Computed values

compound & space group & functional & work function [eV] \\
\hline
tetragonal V$_6$ZnIn (112) surface & P4/mmm, no. 123 & DFT (r2SCAN) & 4.49 \\